Simulation summary

1. C2H7N3S2 [P-1], P = 2 GPa: r²SCAN+rVV10 (remark: doubtful) hole conductivity effective mass (directional harmonic mean) 3.655 m_e